Ba4Cu3O6Se (space group #229), V_{O}^{×}, periodic cell with 28 atoms / PBEsol / N(E) within ~0.4 eV of E_F: 0.210 states/eV per atom
Rh6In3B2Sn2 (space group #189), In_{Sn}^{×}, periodic cell with 26 atoms / r2SCAN / N(E) within ~0.4 eV of E_F: 0.358 states/eV per atom
PdCuIn4 (space group I422), Au substituting for Pd, 25% Au / HISS / N(E) within ~0.4 eV of E_F: 0.320 states/eV per atom
HgSnSe (mercury tin selenide) (space group #67) / rev-vdW-DF2 / N(E) within ~0.4 eV of E_F: 0.170 states/eV per atom
intermetallic Ag3Cu2 (space group #166) / BEEF-vdW / N(E) within ~0.4 eV of E_F: 0.284 states/eV per atom
intermetallic Au5Cu (space group #189), Ag_{Au} (next to 9 Au and 3 Cu), sublattice concentration 1/30 / r²SCAN+rVV10 / N(E) within ~0.4 eV of E_F: 0.314 states/eV per atom
Hf2InN (hafnium indium nitride) (space group #166), S_{N}, sublattice concentration 1/7 / PBEsol / N(E) within ~0.4 eV of E_F: 0.386 states/eV per atom
intermetallic Ba2Cu4Zn5 (space group #12) / rev-vdW-DF2 / N(E) within ~0.4 eV of E_F: 0.451 states/eV per atom
intermetallic Ta5NbRu6 (space group #12), V_{Ru}^{×} (next to 2 Nb, 5 Ru and 6 Ta), periodic cell with 24 atoms / MS2 / N(E) within ~0.4 eV of E_F: 0.634 states/eV per atom
LiEuPSe4 (space group #40) / TM / N(E) within ~0.4 eV of E_F: 1.256 states/eV per atom / near-E_F spin polarization: 95.79 % / maximum atom-resolved spin moment: 6.475 Bohr magnetons
La2AsSb (space group #194), V_{Sb}^{×}, periodic cell with 32 atoms / r2SCAN / N(E) within ~0.4 eV of E_F: 0.375 states/eV per atom
CaNiSi2 (calcium nickel silicide) (space group #15) / HSE06 / N(E) within ~0.4 eV of E_F: 0.324 states/eV per atom
Zn2AlTe4 (space group P-42m), Mn substituting for Zn, 1 in 8 / HSE06 / N(E) within ~0.4 eV of E_F: 0.385 states/eV per atom / near-E_F spin polarization: 37.45 % / net μ_spin per cell: 1.309 Bohr magnetons / maximum atom-resolved spin moment: 4.399 Bohr magnetons
intermetallic Co4Ni3Ag (space group #10), V_{Ni}^{×} (next to 8 Co and 4 Ni), periodic cell with 32 atoms / r2SCAN / N(E) within ~0.4 eV of E_F: 0.908 states/eV per atom / near-E_F spin polarization: -69.73 % / net μ_spin per cell: 38.15 Bohr magnetons / maximum atom-resolved spin moment: 2.074 Bohr magnetons
NbW2Mo (space group Fm-3m) / HSE06 / N(E) within ~0.4 eV of E_F: 0.347 states/eV per atom / G_Hill: 122.6 GPa / E_VRH: 321.2 GPa / second-order elastic constant C11: 497.9 GPa / second-order elastic constant C12: 174.5 GPa / second-order elastic constant C44: 101.7 GPa
intermetallic PtPd12Bi3 (space group #123) / optB88-vdW / N(E) within ~0.4 eV of E_F: 0.769 states/eV per atom
HfMn4Ga (space group F-43m), Ge substituting for Ga, 1 in 4 / PBEsol (remark: doubtful) / N(E) within ~0.4 eV of E_F: 1.207 states/eV per atom / near-E_F spin polarization: 14.20 % / net μ_spin per cell: 4.545 Bohr magnetons / maximum atom-resolved spin moment: 0.771 Bohr magnetons
intermetallic Co6PtNi2Al3 (space group #12), V_{Co}^{×} (next to 4 Al, 4 Co, 3 Ni and 1 Pt), periodic cell with 24 atoms / r2SCAN / N(E) within ~0.4 eV of E_F: 0.707 states/eV per atom / near-E_F spin polarization: -52.99 % / net μ_spin per cell: 21.09 Bohr magnetons / maximum atom-resolved spin moment: 1.919 Bohr magnetons
intermetallic Hf7NbRh2Zn2 (space group #8), small pair separation / HISS / N(E) within ~0.4 eV of E_F: 0.449 states/eV per atom
Rb2LiVCl6 (rubidium lithium vanadium chloride) (space group #166), Cs_{Rb} (site 1 of 2), sublattice concentration 1/8 / PBEsol / N(E) within ~0.4 eV of E_F: 0.403 states/eV per atom / near-E_F spin polarization: 100 % / net μ_spin per cell: 8 Bohr magnetons / maximum atom-resolved spin moment: 1.809 Bohr magnetons
intermetallic Nb3Ru (space group #225), H_{i}^{×}, periodic cell with 32 atoms / r2SCAN / N(E) within ~0.4 eV of E_F: 0.547 states/eV per atom
intermetallic LaPdGa (space group #157), Al_{Ga}, sublattice concentration 1/9 / r2SCAN / N(E) within ~0.4 eV of E_F: 0.586 states/eV per atom
ScTiSi (scandium titanium silicide) (space group #129), Ta_{Ti}, sublattice concentration 1/8 / LDA (VWN) / N(E) within ~0.4 eV of E_F: 0.910 states/eV per atom
ScHf2ZrN4 (space group P2/m) / r2SCAN / N(E) within ~0.4 eV of E_F: 0.281 states/eV per atom